Crystal	Symmetry	Theory	Calculated energy gap [eV]
Cs4VS4	P4_2/nmc	HSE06 hybrid DFT	1.89
BaGeIrO6	P-31c	HSE06 hybrid DFT	1.68
Rb3S2F	P4/mmm	GW (G0W0 from HSE06)	4.14
NaBaAlWO6	P42/mmc	r2SCAN meta-GGA	2.89